First-principles data

tetragonal MgGa$_{2}$SnAs$_{4}$ (I$\bar{4}$, #82), wavelength: 670, thickness: 2500, diameter: 30, bias: 5, gap: HSE06, bands: semilocal by HSE06, with r²SCAN's spin-orbit correction -> calculated energy gap of the photodiode's absorbing layer 0.88 eV
orthorhombic PrFeO$_{4}$ (Cmc2$_{1}$, #36) by HSE06 hybrid DFT (remark: 4f levels left out) -> calculated VBM–CBM gap 0.50 eV
orthorhombic CrMnSi$_{4}$ (F222, #22) by r2SCAN meta-GGA -> enthalpy of formation -0.13 eV/atom
rhombohedral Mg$_{3}$MoO$_{6}$ (R3, #146) by AMSET without the carriers' screening of phonons (r²SCAN's bands fitted to HSE06's, with spin-orbit coupling) -> electron mobility at 900 K (AMSET) 0.0 cm²/(V s), peak n-type thermoelectric power factor S²σ at 900 K from AMSET 2.0 μW/(cm K²), AMSET thermopower at n = 10¹⁹ cm⁻³ and T = 900 K -630 μV K⁻¹, maximum n-type thermoelectric figure of merit at 900 K for an assumed κ$_{L}$ 0.17, AMSET electron mobility along the second-best axis at 900 K 0.0 cm²/(V s), 1/τ$_{POP}$ (electrons, pure crystal, 900 K) 1003.6 per ps
SiO2 (Fdd2) by r2SCAN meta-GGA -> enthalpy of formation -2.97 eV/atom; vs measured: SiO2 (alpha quartz, P3121): formation enthalpy = -910.7 kJ/mol (single crystal, 298.15 K)
cubic SrLaAlGeO$_{6}$ (F$\bar{4}$3m, #216) by HSE06 hybrid DFT -> calculated minimum direct band gap 5.22 eV
tetragonal Hf$_{2}$TiSiO$_{8}$ (I$\bar{4}$, #82) by r2SCAN meta-GGA -> mass density 7.62 g/cm^3, energy relative to competing phases 40 meV per atom, E$_{coh}$ per atom 7.20 eV/atom
monoclinic CsAg$_{3}$Hg$_{2}$SnAs$_{4}$Se$_{12}$ (C2, #5) by r²SCAN+rVV10 -> G-modulus 10 GPa, elastic modulus (E) 25 GPa